Calculations on the reaction MoOCl4 → MoOCl3* + Cl* at a full inhibitor layer of pyridine (bound by pyridine → C5H4N* + ½ H2; 4.6 per nm²) on bare Mo(110) (1.54 nm² cell, gas at 10 Pa) with transition-state theory on r2SCAN+rVV10 (remark: not checked against measurements; a higher saddle may lie on the way; each molecule is taken to wait as the bound ion; from a constrained structure, not a true saddle; the adsorbed precursor is ionized, so this holds only at about one per cell; the top may be a constrained point on the way into the layer; with estimated vibrations) yield a Arrhenius activation energy of the reaction from the adsorbed state (400 °C) of 1.94 eV, a log10 of the prefactor of the reaction from the adsorbed state in s⁻¹ (400 °C) of 12.2, a log10 of the rate constant of the reaction from the adsorbed state in s⁻¹ (400 °C) of -2.3 and a log10 of the forward rate per site in s⁻¹, ignoring the reverse reaction (400 °C) of -2.3.
With transition-state theory on ωB97M-V//r2SCAN+rVV10, we obtain for the reaction N-H* + HfCp(NMe2)3 → N-Hf(C5H5)(NMe2)2* + HNMe2 (HfCp(NMe2)3 = (cyclopentadienyl)tris(dimethylamido)hafnium) at a full inhibitor layer of acetic acid (bound by AcOH + NH2* → C2H3O2* + NH3; 4.3 per nm²) on amorphous Si3N4 with surface densities of 4.3 NH2 and 4.3 NH per nm² (1.16 nm² supercell, gas pressure 10 Pa) (remark: not checked against measurements; from a constrained structure, not a true saddle; its edge-sharing tetrahedra may be unusually reactive; one patch of a glass that a learned potential made; the slab has a lower form; with estimated vibrations) a Arrhenius activation energy of the reaction from the adsorbed state (250 °C) of 1.80 eV, a log10 of the rate constant of the reaction from the adsorbed state in s⁻¹ (250 °C) of -6.4 and a log10 of the reaction probability per collision (250 °C) of -19.1.
Calculations on the reaction O-H* + HfCp(NMe2)3 → O-Hf(C5H5)(NMe2)2* + HNMe2 (HfCp(NMe2)3 = (cyclopentadienyl)tris(dimethylamido)hafnium) at a full inhibitor layer of pivalic acid (bound by tBuCOOH + OH* → C5H9O2* + H2O; 3.3 per nm²) on amorphous HfO2 with 6.7 OH per nm² (1.19 nm² cell, gas at 10 Pa) with transition-state theory on optB88-vdW//r2SCAN+rVV10 (remark: not checked against measurements; a surface atom is drawn up, over an unknown barrier; an unconfirmed saddle; one patch of a glass that a learned potential made; with estimated vibrations) yield a Arrhenius activation energy of the reaction from the adsorbed state (250 °C) of 2.51 eV, a log10 of the rate constant of the reaction from the adsorbed state in s⁻¹ (250 °C) of -16.1, a log10 of the reverse rate constant in s⁻¹ (250 °C) of 7.5 and a log10 of the reaction probability per collision (250 °C) of -27.3.
With transition-state theory on ωB97M-V//r2SCAN+rVV10, we obtain for the reaction Ru(CO)3(tmm·H)* + H2 → Ru(CO)2(tmm·H)(H2)* + CO on hydroxylated monoclinic ZrO2(-111), with 4.5 bridging OH per nm², carrying the product of O-H* + Ru(tmm)(CO)3 → O-Ru(CO)3(tmm·H)* (1.33 nm² supercell, gas pressure 10 Pa) (remark: not checked against measurements; a lower path may exist; the ligand could probably leave far faster unaided) a Arrhenius activation energy of the reaction from the adsorbed state (250 °C) of 0.92 eV, a log10 of the rate constant of the reaction from the adsorbed state in s⁻¹ (250 °C) of 5.4, a log10 of the reverse rate constant in s⁻¹ (250 °C) of 10.6 and a log10 of the reaction probability per collision (250 °C) of -8.0.
Calculations on the reaction Ru(PhEt)(Et-chd) → Ru(PhEt)* + Et-chd (Ru(PhEt)(Et-chd) = (1-ethyl-1,4-cyclohexadiene)(ethylbenzene)ruthenium) on a-Al2O3 (7.2 OH/nm²) (1.11 nm² supercell, gas pressure 10 Pa) with transition-state theory on rev-vdW-DF2//r2SCAN+rVV10 (remark: this method missed its lab check on sticking probabilities; a lower path may exist; an upper limit; from a constrained structure, not a true saddle; one patch of a glass that a learned potential made; the slab has a lower form; with estimated vibrations) yield a Arrhenius activation energy of the reaction from the adsorbed state (250 °C) of 2.49 eV, a log10 of the rate constant of the reaction from the adsorbed state in s⁻¹ (250 °C) of -11.7 and a log10 of the reaction probability per collision (250 °C) of -21.7.
Calculations on the reaction C2H3O2* + H2O → AcOH + OH* at a full inhibitor layer of acetic acid (bound by AcOH + OH* → C2H3O2* + H2O; 0.7 per nm²) on methyl-terminated amorphous SiO2 with residual OH (2.8 Si-CH3 and 1.4 OH per nm²), a model of SiOCH (1.45 nm² supercell, gas pressure 10 Pa) with transition-state theory on HSE06-D3(BJ)//r2SCAN+rVV10 (remark: r2SCAN+rVV10 missed its lab check on layers' densities and losses; one patch of a glass that a learned potential made; the slab may have a lower form) yield a Arrhenius activation energy of the reaction from the adsorbed state (250 °C) of 0.46 eV, a log10 of the rate constant of the reaction from the adsorbed state in s⁻¹ (250 °C) of 5.7, a log10 of the reverse rate constant in s⁻¹ (250 °C) of 6.9 and a log10 of the reaction probability per collision (250 °C) of -5.7.
Calculations on the reaction Mo(C6H6)2 → C12H11Mo* + H* (by C-H scission, on the surface's metal atoms) at a full inhibitor layer of bis(dimethylamino)dimethylsilane (bound by SiMe2(NMe2)2 → SiC4H12N* + C2H6N*; 1.1 per nm²), less one molecule per cell, on clean TiN(100) (1.78 nm² supercell, gas pressure 10 Pa) with transition-state theory on optB88-vdW//r2SCAN+rVV10 (remark: not checked against measurements; its electronic state is in doubt; with estimated vibrations) yield a Arrhenius activation energy of the reaction from the adsorbed state (250 °C) of 1.47 eV, a log10 of the rate constant of the reaction from the adsorbed state in s⁻¹ (250 °C) of -1.4 and a log10 of the reverse rate constant in s⁻¹ (250 °C) of 3.6.
Calculations on the reaction O-H* + HfCl4 → O-HfCl3* + HCl at a full inhibitor layer of bis(dimethylamino)dimethylsilane (bound by SiMe2(NMe2)2 + H* → SiC4H12N* + C2H7N; 2.0 per nm²) on a-TiO2 (4.1 OH/nm²) (1.46 nm² supercell, gas pressure 10 Pa) with transition-state theory on HSE06-D3(BJ)//r2SCAN+rVV10 (remark: not checked against measurements; from a constrained structure, not a true saddle; one patch of a glass that a learned potential made; the products lie above the transition state; with estimated vibrations) yield a Arrhenius activation energy of the reaction from the adsorbed state (250 °C) of 0.65 eV, a log10 of the rate constant of the reaction from the adsorbed state in s⁻¹ (250 °C) of 6.8 and a log10 of the reaction probability per collision (250 °C) of 0.0.
With transition-state theory on optB88-vdW//r2SCAN+rVV10, we obtain for the reaction HfCp(NMe2)3 → C11H22HfN3* + H* (by C-H scission; HfCp(NMe2)3 = (cyclopentadienyl)tris(dimethylamido)hafnium) at a full inhibitor layer of hexafluoroacetylacetone (enol) (bound by Hhfac → C5HO2F6* + ½ H2; 2.0 per nm²) on bare W(110) (1.48 nm² cell, gas at 10 Pa) (remark: not checked against measurements; with estimated vibrations) a Arrhenius activation energy of the reaction from the adsorbed state (250 °C) of 0.40 eV, a log10 of the rate constant of the reaction from the adsorbed state in s⁻¹ (250 °C) of 4.3 and a log10 of the reaction probability per collision (250 °C) of -4.6.
Calculations on the reaction Hf(NO3)4 → HfN4O12* (with its ring open) at a full inhibitor layer of butanethiol (bound by BuSH → C4H9S* + ½ H2; 6.1 per nm²) on clean Cu(111) (1.48 nm² supercell, gas pressure 10 Pa) with transition-state theory on optB88-vdW//r2SCAN+rVV10 (remark: not checked against measurements; a higher saddle may lie on the way; a surface atom is drawn up, over an unknown barrier; an unconfirmed saddle; with estimated vibrations) yield a Arrhenius activation energy of the reaction from the adsorbed state (250 °C) of 2.32 eV, a log10 of the rate constant of the reaction from the adsorbed state in s⁻¹ (250 °C) of -9.4 and a log10 of the reaction probability per collision (250 °C) of -19.5.
Calculations on the reaction [C6H6N]* + HfCl4 → Cl* + [C6H6N]HfCl3 at a full inhibitor layer of aniline (bound by aniline → C6H6N* + ½ H2; 4.3 per nm²) on clean NiAl(110) (0.92 nm² supercell, gas pressure 10 Pa) with transition-state theory on r2SCAN+rVV10 (remark: not checked against measurements; a lower path may exist; from a constrained structure, not a true saddle; with estimated vibrations) yield a Arrhenius activation energy of the reaction from the adsorbed state (250 °C) of 1.92 eV, a log10 of the prefactor of the reaction from the adsorbed state in s⁻¹ (250 °C) of 12.5, a log10 of the rate constant of the reaction from the adsorbed state in s⁻¹ (250 °C) of -6.0 and a log10 of the reaction probability per collision (250 °C) of -19.4.
With transition-state theory on r2SCAN+rVV10, we obtain for the reaction HfCp(NMe2)3 → C11H22HfN3* + H* (by C-H scission; HfCp(NMe2)3 = (cyclopentadienyl)tris(dimethylamido)hafnium) at a full inhibitor layer of trimethylamine (bound by NMe3 → C3H8N* + ½ H2; 3.2 per nm²), less one molecule per cell, on clean Ru(0001) (1.57 nm² supercell, gas pressure 10 Pa) (remark: not checked against measurements; with estimated vibrations) a Arrhenius activation energy of the reaction from the adsorbed state (250 °C) of 0.30 eV, a log10 of the prefactor of the reaction from the adsorbed state in s⁻¹ (250 °C) of 8.4, a log10 of the rate constant of the reaction from the adsorbed state in s⁻¹ (250 °C) of 5.5, a log10 of the reverse rate constant in s⁻¹ (250 °C) of 6.5 and a log10 of the reaction probability per collision (250 °C) of -4.4.
Calculations on the reaction OH* + aniline → NHPh* + H2O on Cu2O(100) with 5.6 bridging OH per nm² (a model of copper's native oxide) (1.43 nm² cell, gas at 10 Pa) with transition-state theory on HSE06-D3(BJ)//r2SCAN+rVV10 (remark: r2SCAN+rVV10 missed its lab check on sticking probabilities) yield a Arrhenius activation energy of the reaction from the adsorbed state (250 °C) of 0.72 eV, a log10 of the rate constant of the reaction from the adsorbed state in s⁻¹ (250 °C) of 5.4, a log10 of the reverse rate constant in s⁻¹ (250 °C) of 4.4 and a log10 of the reaction probability per collision (250 °C) of -3.8.
Calculations on the reaction HfCl4 → HfCl3* + Cl* at a full inhibitor layer of bis(dimethylamino)dimethylsilane (bound by SiMe2(NMe2)2 → SiC6H17N2* + ½ H2; 1.2 per nm²), less one molecule per cell, on clean Pt(111) (1.67 nm² supercell, gas pressure 10 Pa) with transition-state theory on r2SCAN+rVV10 (remark: not checked against measurements; an unconfirmed saddle; with estimated vibrations) yield a Arrhenius activation energy of the reaction from the adsorbed state (250 °C) of 0.50 eV, a log10 of the prefactor of the reaction from the adsorbed state in s⁻¹ (250 °C) of 13.1, a log10 of the rate constant of the reaction from the adsorbed state in s⁻¹ (250 °C) of 8.3, a log10 of the reverse rate constant in s⁻¹ (250 °C) of 9.2 and a log10 of the forward rate per site in s⁻¹, ignoring the reverse reaction (250 °C) of 4.1.